formula & system & functional & remark & result \\
\hline
H* elimination from adsorbed Ni(iPr-amd)2 to give Ni(CH$_{3}$CH(CH$_{3}$)NC(CH$_{3}$)NC(CH$_{3}$)CH$_{3}$)(iPr-amd)* on Al/Ni-terminated NiAl(110) precovered with 3.0 C$_{2}$H$_{5}$/nm² & 1.64 nm² cell, iPr-amd: N,N'-diisopropylacetamidinate & harmonic transition-state theory on RPBE//rev-vdW-DF2 & may be too fast, as any rise to the separated fragments isn't counted & log10(s$_{r}$) at 300 °C, with s$_{r}$ the reactive sticking coefficient without blocking by the layer -36.0 \\
wz-AlN with a cation-site Y concentration of 8.33% & (0001) film at +2% biaxial strain, one quasi-random Al44Y4N48 cell, uniform polarization reversal through the layered hexagonal structure & HSE06 on r2SCAN+rVV10 geometries & - & computed bandgap energy (at the transition state) 3.9 eV \\
excess carbon atom in a-Ti$_{35}$Si$_{22}$N$_{43}$ & in one cell, at the most stable site, with nearby atoms Si 1.88, Ti 2.04, Ti 2.05, Ti 2.22, Ti 2.22 Å away, without zero-point energy & PBEsol on rescaled r2SCAN geometries & not checked against measurements; a site's energy may be too low, if the glass itself settled; a cell of the glass isn't fully settled; a most stable site has a host atom moved to another place, and a lower one may have been missed; a learned potential made the glass & solution energy at the most stable site per atom, relative to diamond 0.37 eV \\
amorphous In-Ga oxide (In:Ga = 2:1) & O atom (neighbours In at 2.09 Å (which has 6 O), In at 2.19 Å (6 O), In at 2.20 Å (6 O), In at 2.30 Å (5 O); 2.88 Å from the defect) at an O vacancy (charge +2; the missing O was bonded to 4 In; nearest metals In at 1.8 Å, In at 2.3 Å, In at 2.5 Å, In at 2.8 Å and Ga at 3.5 Å), 1 eV broadening, energy scale calibrated to ZnO's measured peak & r2SCAN with half a core hole & such values missed their lab check; a learned potential made the glass; includes a lasting rearrangement of the glass & oxygen K-edge photoabsorption onset (defined by σ reaching 0.25 Mb) 531.32 eV; E$_{centroid}$ (O K-edge XAS, 528–548 eV) 538.53 eV; position of the 1st of 4 absorption peaks at the O K edge 533.8 eV; O K-edge NEXAFS peak energy (2nd peak out of 4) 537.3 eV; O K-edge absorption peak energy (3rd of 4 peaks) 540.6 eV; O K-edge XAS peak position (4th of 4 peaks) 546.5 eV \\